Calculated properties

r²SCAN+D3(BJ) predicts that Sn at the Ge position in Ti5Ge3 [No. 162] (1-in-18 replacement) has a DOS within ~0.4 eV of EF of 0.685 states/eV per atom.

DFT-HSE06 gives a neutral Hf vacancy (site 3 of 3) in Hf5Ga2C3 [P-1] (30-atom cell) a DOS within ~0.4 eV of EF of 0.215 states/eV per atom.